DFT results

| Compound | Symmetry | System | Theory | Remark | Result | measured |
|---|---|---|---|---|---|---|
| trigonal In4NP2As | P3m1, trigonal | - | r2SCAN meta-GGA | - | crystallographic density D_x 5.343 g/cm³; ⟨d_NN⟩ 2.425 angstrom; a-axis length 4.053 angstrom; lattice parameter c 26.66 angstrom; d_avg (In site to first-shell neighbours) 2.487 angstrom | - |
| tetragonal Ni7CoSi2 | I4/mmm, tetragonal | - | r2SCAN meta-GGA | not the ground state | crystallographic density D_x 7.569 g/cm³; ⟨d_NN⟩ 2.303 angstrom; a-axis length 3.597 angstrom; lattice parameter c 17.83 angstrom; d_avg (Ni site to first-shell neighbours) 2.439 angstrom | - |
| rhombohedral PbLa2MgO6 | R-3, rhombohedral | - | HSE06 hybrid DFT | - | crystallographic density D_x 7.458 g/cm³; ⟨d_NN⟩ 2.137 angstrom; a-axis length 5.808 angstrom; lattice parameter c 13.84 angstrom; average of the 6 shortest interatomic distances from the Mg site 2.077 angstrom | - |
| rhombohedral InBi3S2Te4 | R3m, rhombohedral | - | r2SCAN+D3(BJ) | - | crystallographic density D_x 7.133 g/cm³; ⟨d_NN⟩ 2.946 angstrom; a-axis length 4.202 angstrom; lattice parameter c 60.12 angstrom; average of the 3 shortest interatomic distances from the In site 2.655 angstrom | - |
| tetragonal Ga2In4AgLa | P4/mmm, tetragonal | - | r2SCAN meta-GGA | - | crystallographic density D_x 7.372 g/cm³; ⟨d_NN⟩ 2.794 angstrom; a-axis length 4.786 angstrom; lattice parameter c 8.313 angstrom; average of the 8 shortest interatomic distances from the Ag site 2.838 angstrom | - |
| CrFe3Te4 | P-43m | -2% biaxial strain in the (001) plane | DFT (PBEsol) | - | crystallographic density D_x 6.894 g/cm³; ⟨d_NN⟩ 2.483 angstrom; minimum distance from Te to its nearest neighbors 2.467 angstrom; longest Te bond length in the first coordination shell 2.567 angstrom; perpendicular strain ε_⊥ along the (001) normal 1.539 % | - |
| Ni2Ag2Sn3 | Amm2 | - | DFT (PBEsol) | - | crystallographic density D_x 8.809 g/cm³; ⟨d_NN⟩ 2.681 angstrom; a-axis length 3.922 angstrom; cell parameter along the b axis 3.958 angstrom; lattice parameter c 16.74 angstrom; d_avg (Ag site to first-shell neighbours) 2.833 angstrom | - |
| Sb2AsBi | I-42d | - | r2SCAN meta-GGA | - | crystallographic density D_x 7.894 g/cm³; ⟨d_NN⟩ 3.000 angstrom; a-axis length 8.404 angstrom; lattice parameter c 6.283 angstrom; average of the 4 shortest interatomic distances from the Sb site 3.058 angstrom | - |
| monoclinic ScNa2SbSe4 | P2/m, monoclinic | - | DFT (PBEsol) | - | crystallographic density D_x 4.577 g/cm³; ⟨d_NN⟩ 2.805 angstrom; a-axis length 6.990 angstrom; cell parameter along the b axis 3.986 angstrom; lattice parameter c 7.251 angstrom; angle between the a and c axes of the conventional cell 108.3 degrees | - |
| monoclinic KO3Br | P21/m, monoclinic | - | DFT (PBEsol) | - | crystallographic density D_x 3.014 g/cm³; ⟨d_NN⟩ 1.895 angstrom; a-axis length 4.446 angstrom; cell parameter along the b axis 6.029 angstrom; lattice parameter c 7.207 angstrom; angle between the a and c axes of the conventional cell 107.8 degrees | KO3Br (R3m): density 3270 kg/m³, or 3.27 g/cm³ (291 K) |
| monoclinic Pt4NbSe10 | C2/m, monoclinic | - | r2SCAN+rVV10 | - | crystallographic density D_x 8.281 g/cm³; ⟨d_NN⟩ 2.525 angstrom; cell parameter along the b axis 3.686 angstrom; lattice parameter c 13.92 angstrom; angle between the a and c axes of the conventional cell 94.89 degrees; average of the 6 shortest interatomic distances from the Nb site 2.604 angstrom | - |
| monoclinic W6TaNb2 | C2/m, monoclinic | - | r2SCAN meta-GGA | - | crystallographic density D_x 16.46 g/cm³; ⟨d_NN⟩ 2.756 angstrom; a-axis length 13.19 angstrom; cell parameter along the b axis 4.534 angstrom; lattice parameter c 5.322 angstrom; angle between the a and c axes of the conventional cell 111.3 degrees | - |
| rhombohedral ZrBaPI | R3m, rhombohedral | - | r2SCAN meta-GGA | - | crystallographic density D_x 5.439 g/cm³; ⟨d_NN⟩ 2.880 angstrom; a-axis length 4.139 angstrom; lattice parameter c 23.85 angstrom; average of the 3 shortest interatomic distances from the Ba site 3.086 angstrom | - |
| GaAs | P2/m | - | DFT (PBEsol) | - | crystallographic density D_x 6.584 g/cm³; ⟨d_NN⟩ 2.820 angstrom; a-axis length 2.934 angstrom; cell parameter along the b axis 4.347 angstrom; lattice parameter c 2.959 angstrom; angle between the a and c axes of the conventional cell 104.8 degrees | GaAs (zincblende, F-43m): density 5.316 g/cm³ (300 K) |
| orthorhombic HgCdMgS3 | C2221, orthorhombic | - | HSE06 hybrid DFT | - | crystallographic density D_x 4.862 g/cm³; ⟨d_NN⟩ 2.486 angstrom; a-axis length 5.829 angstrom; cell parameter along the b axis 17.41 angstrom; lattice parameter c 5.837 angstrom | - |
| monoclinic Ni4PtRu | C2/m, monoclinic | - | DFT (PBEsol) | - | crystallographic density D_x 12.54 g/cm³; ⟨d_NN⟩ 2.502 angstrom; a-axis length 8.064 angstrom; cell parameter along the b axis 3.521 angstrom; lattice parameter c 5.227 angstrom; angle between the a and c axes of the conventional cell 108.7 degrees | - |